Calculated properties

formula & system & theory & remark & quadrupole coupling C_Q of ¹⁷O [MHz] \\
\hline
a-In-Ga-O (cation ratio In:Ga = 3:1) & O atom (bonded to 2 In and 1 Ga; 3.70 Å from the defect) at an O vacancy (charge +2; the missing O was bonded to 3 In; nearest metals In at 2.2 Å, In at 2.3 Å, In at 2.4 Å, Ga at 3.6 Å and Ga at 3.8 Å) & HSE06 on r2SCAN geometries & such values missed their lab check; a learned potential made the glass; includes a lasting rearrangement of the glass & 4.58 \\
a-In-Ga-O (cation ratio In:Ga = 1:5) & O atom (bonded to 3 Ga; 3.25 Å from the defect) at an O vacancy with one H 2.2 Å away (charge -1; as H on metal; the missing O was bonded to 3 Ga; the metals nearest to the vacant site are Ga at 1.5 Å, Ga at 1.6 Å, Ga at 2.2 Å, In at 3.2 Å and Ga at 3.4 Å) & HSE06 on r2SCAN geometries & such values missed their lab check; a learned potential made the glass; metals trap two of the electrons, and in HSE06 such forms are almost never as stable as charge +1 & 4.60 \\
amorphous In-Zn oxide (In:Zn = 2:1) & O atom (bonded to 3 In and 1 Zn; 2.83 Å from the defect) at interstitial H (charge -1; as H on metal; nearest metals Zn at 1.6 Å, Zn at 2.4 Å, In at 2.7 Å, In at 3.3 Å and In at 3.4 Å) & LAK on r2SCAN geometries & such values missed their lab check; a learned potential made the glass; usually not the lowest form at this charge & 3.29 \\
amorphous In-Ga-Zn oxide (In:Ga:Zn = 2:1:3) & O atom (bonded to 2 In and 2 Zn; 3.86 Å from the defect) at two interstitial H from a split H2 (charge 0; as one H on metal and a hydroxyl; the metals nearest to either H are Zn at 1.7 Å, Zn at 1.8 Å, Zn at 2.2 Å, In at 2.6 Å and In at 2.8 Å) & HSE06 on r2SCAN geometries & such values missed their lab check; a learned potential made the glass & -2.28 \\